First-principles data

At the r2SCAN meta-GGA level, Cs6SCl (C2/m) shows a phonon-limited resistivity at 300 K along the best direction of 19.96 μΩ cm.
At the r2SCAN meta-GGA level, NiGe (P63/mmc) (spin-orbit: if heavy) shows a phonon-limited resistivity at 300 K along the best direction of 14.41 μΩ cm, a ratio of the highest to the lowest resistivity by direction of 1.68, a phonon-limited resistivity at 77 K by Ziman's formula in r2SCAN, with any correction for spin-orbit coupling of 3.52 μΩ cm, a rise of the phonon-limited resistivity with temperature at 300 K in r2SCAN, with any correction for spin-orbit coupling of 0.346 % per K, a Drude lifetime of the electrons at 300 K in r2SCAN, with any correction for spin-orbit coupling of 5.4 fs and a plasma energy in r2SCAN, with any correction for spin-orbit coupling of 7.39 eV.
According to r2SCAN meta-GGA, trigonal Li₂ScAg₁₁B₄ (P-3m1, #164) (spin-orbit: if heavy) has a phonon-limited resistivity at 300 K along the best direction of 3.58 μΩ cm, a ratio of the highest to the lowest resistivity by direction of 19.69, a phonon-limited resistivity at 77 K by Ziman's formula in r2SCAN, with any correction for spin-orbit coupling of 0.79 μΩ cm, a rise of the phonon-limited resistivity with temperature at 300 K in r2SCAN, with any correction for spin-orbit coupling of 0.415 % per K, a Drude lifetime of the electrons at 300 K in r2SCAN, with any correction for spin-orbit coupling of 23.3 fs and a plasma energy in r2SCAN, with any correction for spin-orbit coupling of 6.32 eV.
At the r2SCAN meta-GGA level, tetragonal ZrSi (zirconium monosilicide) (I4₁/amd, #141) shows a phonon-limited resistivity at 300 K along the best direction of 15.98 μΩ cm, a ratio of the highest to the lowest resistivity by direction of 1.21, a phonon-limited resistivity at 77 K by Ziman's formula in r2SCAN of 1.63 μΩ cm, a rise of the phonon-limited resistivity with temperature at 300 K in r2SCAN of 0.405 % per K, a Drude lifetime of the electrons at 300 K in r2SCAN of 25.4 fs and a plasma energy in r2SCAN of 3.37 eV.
At the DFT (PBEsol) level, NiRuAl2 (P4/mmm) shows a phonon-limited resistivity at 300 K along the best direction of 4.11 μΩ cm, a ratio of the highest to the lowest resistivity by direction of 1.24, a phonon-limited resistivity at 77 K by Ziman's formula of 0.42 μΩ cm, a rise of the phonon-limited resistivity with temperature at 300 K of 0.400 % per K, a Drude lifetime of the electrons at 300 K of 48.8 fs and a plasma energy in PBEsol of 4.78 eV.
According to DFT (PBEsol), orthorhombic Ni₂Pt (Immm, #71) has a phonon-limited resistivity at 300 K along the best direction of 3.16 μΩ cm, a mean spin polarisation of a current that phonons alone scatter of 70 %, a size of the mean spin polarisation of a current that phonons alone scatter of 70 % and a largest spin polarisation along any direction of a current that phonons alone scatter of 74 %.
At the DFT (PBEsol) level, L10 CoPt (P4/mmm) shows a phonon-limited resistivity at 300 K along the best direction of 3.62 μΩ cm, a mean spin polarisation of a current that phonons alone scatter of 69 %, a size of the mean spin polarisation of a current that phonons alone scatter of 69 % and a largest spin polarisation along any direction of a current that phonons alone scatter of 72 %.
According to r2SCAN meta-GGA, tetragonal Ti₃Mo₅Rh₂ (P4/mmm, #123) (spin-orbit: if heavy) has a phonon-limited resistivity at 300 K along the best direction of 33.78 μΩ cm, a ratio of the highest to the lowest resistivity by direction of 2.67, a phonon-limited resistivity at 77 K by Ziman's formula in r2SCAN, with any correction for spin-orbit coupling of 6.28 μΩ cm, a rise of the phonon-limited resistivity with temperature at 300 K in r2SCAN, with any correction for spin-orbit coupling of 0.367 % per K, a Drude lifetime of the electrons at 300 K in r2SCAN, with any correction for spin-orbit coupling of 7.5 fs and a plasma energy in r2SCAN, with any correction for spin-orbit coupling of 3.90 eV.
According to DFT (PBEsol), ZrTaMn2Ni4Sb4 (I-4) has a phonon-limited resistivity at 300 K along the best direction of 43.49 μΩ cm, a mean spin polarisation of a current that phonons alone scatter of -44 %, a size of the mean spin polarisation of a current that phonons alone scatter of 44 % and a largest spin polarisation along any direction of a current that phonons alone scatter of 83 %.
According to DFT (PBEsol), tetragonal HfMn₂Co₄Si (P4/mmm, #123) has a phonon-limited resistivity at 300 K along the best direction of 28.74 μΩ cm.
At the DFT (PBEsol) level, cubic SrCaNi₂H₆ (Fm-3m, #225) shows a phonon-limited resistivity at 300 K along the best direction of 3.29 μΩ cm, a ratio of the highest to the lowest resistivity by direction of 1.00, a phonon-limited resistivity at 77 K by Ziman's formula of 0.18 μΩ cm, a rise of the phonon-limited resistivity with temperature at 300 K of 0.751 % per K, a Drude lifetime of the electrons at 300 K of 57.6 fs and a plasma energy in PBEsol of 5.08 eV.
At the r2SCAN meta-GGA level, C49 zirconium disilicide (spin-orbit: if heavy) shows a phonon-limited resistivity at 300 K along the best direction of 12.50 μΩ cm, a ratio of the highest to the lowest resistivity by direction of 2.79, a phonon-limited resistivity at 77 K by Ziman's formula in r2SCAN, with any correction for spin-orbit coupling of 1.39 μΩ cm, a rise of the phonon-limited resistivity with temperature at 300 K in r2SCAN, with any correction for spin-orbit coupling of 0.411 % per K, a Drude lifetime of the electrons at 300 K in r2SCAN, with any correction for spin-orbit coupling of 20.5 fs and a plasma energy in r2SCAN, with any correction for spin-orbit coupling of 3.74 eV.
At the DFT (PBEsol) level, orthorhombic LiCu₂O₃ (Pmmn, #59) shows a phonon-limited resistivity at 300 K along the best direction of 6.98 μΩ cm, a ratio of the highest to the lowest resistivity by direction of 32.96, a phonon-limited resistivity at 77 K by Ziman's formula of 1.89 μΩ cm, a rise of the phonon-limited resistivity with temperature at 300 K of 0.436 % per K, a Drude lifetime of the electrons at 300 K of 21.7 fs and a plasma energy in PBEsol of 3.41 eV.
At the r2SCAN meta-GGA level, 211 MAX phase Ti₂AlC shows a phonon-limited resistivity at 300 K along the best direction of 8.37 μΩ cm, a ratio of the highest to the lowest resistivity by direction of 3.95, a phonon-limited resistivity at 77 K by Ziman's formula in r2SCAN of 0.66 μΩ cm, a rise of the phonon-limited resistivity with temperature at 300 K in r2SCAN of 0.449 % per K, a Drude lifetime of the electrons at 300 K in r2SCAN of 28.1 fs and a plasma energy in r2SCAN of 3.95 eV.
At the DFT (PBEsol) level, Pd2AuCd (P4/mmm) shows a phonon-limited resistivity at 300 K along the best direction of 2.07 μΩ cm, a ratio of the highest to the lowest resistivity by direction of 1.51, a phonon-limited resistivity at 77 K by Ziman's formula of 0.50 μΩ cm, a rise of the phonon-limited resistivity with temperature at 300 K of 0.350 % per K, a Drude lifetime of the electrons at 300 K of 47.8 fs and a plasma energy in PBEsol of 6.19 eV.
At the DFT (PBEsol) level, cubic MnCu₇ (Fm-3m, #225) shows a phonon-limited resistivity at 300 K along the best direction of 8.33 μΩ cm, a size of the mean spin polarisation of a current that phonons alone scatter of 0.00 % and a largest spin polarisation along any direction of a current that phonons alone scatter of 0.00 %.